{"compound": "amorphous Ga2O3", "system": "Ga atom (with a share of the trapped electrons; neighbours O at 1.93, 1.96, 1.98 and 1.98 Å; nearest metal Ga at 2.53 Å; 1.55 Å from the defect) at an O vacancy (charge 0; the missing O was bonded to 3 Ga; nearest metals Ga at 1.4 Å, Ga at 1.5 Å, Ga at 2.3 Å, Ga at 3.3 Å and Ga at 3.3 Å)", "method": "DFT (r2SCAN)", "remark": "a learned potential made the glass", "excess s-electron population in the atomic sphere over that of the same atom in the absence of the defect": 0.06}